{"compound": "H at the Cu/TaN coincidence phase boundary, (111) plane of Cu against the N-terminated (0001) plane of WC-type TaN", "system": "most stable interstitial site, one solute atom per 0.66 nm², matched at 4:3 surface cells, rotated by 30°, TaN strained by -0.6% and -0.6%", "method": "r2SCAN meta-GGA", "remark": "not checked against measurements; an idealized interface, with no sites tried inside the TaN", "solute trapping energy relative to an interstitial site in bulk Cu, negative if trapped [eV]": 0.00}
{"compound": "C at the coincidence interface of Cu(111) with C-terminated 3C-SiC(-1-1-1)", "system": "most stable interstitial site, one solute atom per 0.72 nm², matched at 13:9 surface cells, rotated by 13.9°, SiC strained by -1.4% and -1.4%", "method": "r2SCAN meta-GGA", "remark": "not checked against measurements; an idealized interface, with no sites tried inside the SiC", "solute trapping energy relative to an interstitial site in bulk Cu, negative if trapped [eV]": -0.31}